LiBa3US6 [R-3c, No. 167] was studied in r2SCAN+rVV10, where its Ba 5p orbital occupancy per atom equals 6.0, its centroid of the occupied Ba 5p PDOS (E_VBM = 0) equals -12.34 eV, its U 6d orbital occupancy per atom equals 2.9, its U 5f orbital occupancy per atom equals 2.9, its centroid of the occupied U 5f PDOS (E_VBM = 0) equals -0.96 eV and its S 3p orbital occupancy per atom equals 5.0. LaCo5Ge3 [Cmcm, No. 63] was studied in r2SCAN, where its La 5d orbital occupancy per atom equals 2.2, its occupied La 5d band center relative to the Fermi level equals -2.69 eV, its La 4f orbital occupancy per atom equals 0.2, its occupied La 4f band center relative to the Fermi level equals -1.72 eV, its Co 3d orbital occupancy per atom equals 7.8 and its occupied Co 3d band center relative to the Fermi level equals -2.26 eV.